First-principles data

[HSE06 on r2SCAN geometries] a-InGaZnO4 (cooling rate 3 K/ps), Zn atom (bonded to 4 O; 2.58 Å from the defect) at interstitial H (charge +1; as a hydroxyl; nearest metals Zn at 2.6 Å, Ga at 2.6 Å, Zn at 2.7 Å, In at 2.8 Å and In at 3.2 Å) (remark: such values missed their lab check; a learned potential made the glass; includes a lasting rearrangement of the glass; the sign means little, as η is near 1): quadrupole coupling C_Q of ⁶⁷Zn = -24.8 MHz